Computed values

At the RPBE//rev-vdW-DF2 level, SiCl<sub>2</sub>I* → SiClI* + Cl* on the Si-terminated NiSi<sub>2</sub>(111) surface (remark: not checked against measurements) shows a ΔE<sub>r</sub> (each adsorbed species calculated separately) of -0.08 eV.

According to rev-vdW-DF2, the decomposition of adsorbed Mo(NH<sub>3</sub>)F<sub>6</sub> to adsorbed MoF<sub>6</sub> and NH<sub>3</sub> over the Mo/N-terminated (001) surface of β-Mo<sub>2</sub>N (remark: this method puts whole depositions too far uphill; the program warned about an electronic state) has a ΔE<sub>r</sub> (each adsorbed species calculated separately) of -0.05 eV.

At the rev-vdW-DF2 level, AlH(CH<sub>3</sub>)<sub>2</sub>F* → Al(CH<sub>3</sub>)<sub>2</sub>F* + H* on the Al-terminated Al<sub>3</sub>Ta(110) surface (remark: this method puts whole depositions too far uphill) shows a ΔE<sub>r</sub> (each adsorbed species calculated separately) of 0.23 eV.

According to r²SCAN+rVV10//rev-vdW-DF2, the reaction AlF2* → AlF* + F* on Rh(111) (remark: this method puts whole depositions too far uphill; the slab's lower magnetic state isn't used) has a ΔE<sub>r</sub> (each adsorbed species calculated separately) of 1.01 eV.

At the r²SCAN+rVV10 level, the reaction OH* + MeSO3H → O3SMe* + H2O (MeSO3H = methanesulfonic acid) on amorphous HfO<sub>2</sub> with 6.7 OH per 100 Å² of surface (1.19 nm² cell) (remark: not checked against measurements; one patch of a glass that a learned potential made) shows a reaction energy from the separated reactants to the adsorbed products of -2.15 eV and an E(separated products) − E(separated reactants), with the surface annealed of -0.79 eV.

At the rev-vdW-DF2 level, the dissociation AlI* → Al* + I* on Al/Ni-terminated NiAl(110) (remark: this method puts whole depositions too far uphill) shows a ΔE<sub>r</sub> (each adsorbed species calculated separately) of 0.50 eV.

At the ωB97M-V//r²SCAN+rVV10 level, the reaction O-H* + RuCpEt(CO)2 → O-Ru(C5H5)(CO)2* + C2H6 (RuCpEt(CO)2 = dicarbonyl(cyclopentadienyl)(ethyl)ruthenium) on hydroxylated m-ZrO<sub>2</sub>(-111), bridging OH coverage 4.5 nm⁻² (1.33 nm² cell) (remark: not checked against measurements) shows a reaction energy from the separated reactants to the adsorbed products of -1.18 eV, an overall reaction energy, separated reactants to separated products of -0.86 eV and a desorption energy of the gaseous by-product of 0.32 eV.

At the optB88-vdW//rev-vdW-DF2 level, the elementary step cyclo[C(CHCH)CHCHCHCH]* → cyclo[C(CHC)CHCHCHCH]* + H* on the Ru(0001) surface (remark: not checked against measurements) shows a ΔE<sub>r</sub> (each adsorbed species calculated separately) of -0.18 eV.

According to optB88-vdW//rev-vdW-DF2, the reaction cyclo[C(CH2CH3)CH2CH2CH2CH2]* → cyclo[C(CH2CH3)CH2CH2CH2CH]* + H* on Si-terminated IrSi(011) (axes b < a < c) (remark: not checked against measurements) has a ΔE<sub>r</sub> (each adsorbed species calculated separately) of 0.38 eV.

At the RPBE//rev-vdW-DF2 level, the reaction MoOI2* → MoOI* + I* on Mo(111) (remark: this method puts whole depositions too far uphill; a bond is so stretched that an adsorbate may be little more than its pieces) shows a ΔE<sub>r</sub> (each adsorbed species calculated separately) of -0.42 eV.

According to optB88-vdW//rev-vdW-DF2, SiHCl<sub>2</sub>* → SiCl<sub>2</sub>* + H* on the Si-terminated Mo<sub>3</sub>Si(110) surface (remark: not checked against measurements) has a ΔE<sub>r</sub> (each adsorbed species calculated separately) of 0.24 eV.

According to rev-vdW-DF2, the reaction Ni(CH3N(CH3)CH2CHN(CH3)CH3)* → Ni* + CH3N(CH3)CH2CHN(CH3)CH3* on Ni-terminated δ-Ni2Si(100) (axes b < a < c) (remark: this method puts whole depositions too far uphill) has a ΔE<sub>r</sub> (each adsorbed species calculated separately) of 0.11 eV.

At the r²SCAN+rVV10//rev-vdW-DF2 level, splitting of chemisorbed CH<sub>2</sub>CHCHC into adsorbed CHCHCHC and a hydrogen adatom on Al-terminated θ-CuAl<sub>2</sub>(001) (remark: not checked against measurements) shows a ΔE<sub>r</sub> (each adsorbed species calculated separately) of 0.62 eV.

At the r²SCAN+rVV10 level, the reaction Si-CH3 + HCl → Si-Cl + CH4 of one molecule with one Si-CH3 bond in hydrogenated amorphous silicon carbonitride (SiCN:H) with 39% H (modelled as Si36N22C28H54) (mean over 3 typical bonds) (remark: this method missed its lab check on reaction energies; the glass is a bond-switching model; many such bonds gave no path) shows a final-state energy relative to the free reactant molecule and pristine glass (by-product in the gas phase, negative if exoergic) of -1.28 eV.

At the r²SCAN on r²SCAN+rVV10 geometries level, the reaction Si-C + H2O → Si-OH + H-C of one molecule with one Si-C bond in amorphous SiBCN network in which 8% of the atoms are hydrogen (simulation cell Si<sub>28</sub>B<sub>24</sub>N<sub>54</sub>C<sub>8</sub>H<sub>10</sub>) (at one 2.01 Å bond picked as typical, with the attacked Si bonded to 2 N and 2 C, and the leaving C to 4 Si at angles of 91°, 115° and 117° to the bond) (remark: the same calculation in r2SCAN+rVV10 missed its lab check on reaction energies; the glass is a bond-switching model; other bonds change too; this glass's gap and easiest reactions may be those of defects) shows a reaction energy relative to the gas-phase molecule and the pristine glass (negative = exothermic) of 1.45 eV.

According to optB88-vdW//r²SCAN+rVV10, the reaction O-H* + Ru(EtCp)2 → O-Ru(EtCp)* + EtCpH (Ru(EtCp)2 = bis(ethylcyclopentadienyl)ruthenium) at a full inhibitor layer of acetic acid (bound by AcOH + OH* → C2H3O2* + H2O; 4.1 per nm²), less one molecule per cell, on amorphous TiO2 with 4.1 OH per nm² (1.46 nm² cell) (remark: not checked against measurements; one patch of a glass that a learned potential made) has a reaction energy from the separated reactants to the adsorbed products of -0.66 eV.

At the RPBE//r²SCAN+rVV10 level, the reaction H* + H* → H2(g) (recombinative desorption) at neighbouring atoms of two dimers in one row (Ge-H and Ge-H) on H-covered Si(001)-2×1, with its top two layers of Ge (2.36 nm² cell) (remark: not checked against measurements) shows a ΔE<sub>rxn</sub> (separated products) of 1.15 eV, a reaction energy with products still adsorbed of 1.37 eV and a desorption energy of the gaseous product of -0.23 eV.

At the rev-vdW-DF2 level, the reaction NH3* + Br* → NH2* + HBr* on N-terminated ε-TaN(10-11) (remark: not checked against measurements) shows a ΔE<sub>r</sub> (each adsorbed species calculated separately) of 1.50 eV.

According to rev-vdW-DF2, the reaction Ti(CH3NCH2)(N(CH3)2)3* → Ti(N(CH3)2)3* + CH3NCH2* on Al-terminated Al3Ti(110) (remark: this method puts whole depositions too far uphill) has a ΔE<sub>r</sub> (each adsorbed species calculated separately) of -0.63 eV.

According to rev-vdW-DF2, CH<sub>3</sub>CHCH(ads) → CH<sub>3</sub>CCH(ads) + H(ads) on CoSi<sub>2</sub>(110) with mixed Co/Si termination (remark: not checked against measurements) has a ΔE<sub>r</sub> (each adsorbed species calculated separately) of 0.15 eV.

At the HSE06-D3(BJ)//r²SCAN+rVV10 level, the reaction O-[C5H13O2Si]* + Mo(NtBu)2(NMe2)2 → O-Mo(NtBu)2(NMe2)* + [C5H13O2Si]NMe2 (Mo(NtBu)2(NMe2)2 = bis(tert-butylimido)bis(dimethylamido)molybdenum) at a full inhibitor layer of trimethoxy(propyl)silane (bound by Si(nPr)(OMe)3 + H* → SiC5H13O2* + CH4O; 2.8 per nm²), less one molecule per cell, on amorphous SiO<sub>2</sub> with 4.1 OH per 100 Å² of surface (1.45 nm² cell) (remark: not checked against measurements; one patch of a glass that a learned potential made; the separated products may be too high; the slab has a lower form) shows an overall reaction energy, separated reactants to separated products of 0.66 eV.

According to optB88-vdW//rev-vdW-DF2, the reaction (CH3)3CNH2* → (CH3)3CNH* + H* on Si-terminated hexagonal MoSi2(10-11) (remark: not checked against measurements) has a ΔE<sub>r</sub> (each adsorbed species calculated separately) of -0.58 eV.

At the optB88-vdW//rev-vdW-DF2 level, AlH(CH<sub>3</sub>)<sub>2</sub>* → Al(CH<sub>3</sub>)<sub>2</sub>* + H* on the Al-terminated RuAl(100) surface (remark: this method puts whole depositions too far uphill) shows a ΔE<sub>r</sub> (each adsorbed species calculated separately) of 0.81 eV.

At the HSE06-D3(BJ)//r²SCAN+rVV10 level, the reaction O-H* + MoO2Br2 → O-MoO2Br* + HBr on (0001) surface of β-Si<sub>3</sub>N<sub>4</sub> with 6.0 OH and 6.0 NH groups per square nanometre (1.50 nm² cell) (remark: not checked against measurements; the slab has a lower form) shows a reaction energy from the separated reactants to the adsorbed products of -0.31 eV, an overall reaction energy, separated reactants to separated products of -0.05 eV and a desorption energy of the gaseous by-product of 0.26 eV.